Computed values

ωB97X-D3(BJ) predicts that the oxidative addition RhCl₃(g) + CH₃CH₂I(g) → Rh(C₂H₅)Cl₃I(g) (remark: a ground state's spin is unsure) has a Hirshfeld partial charge on the Rh atom of the first reactant of 0.47 e.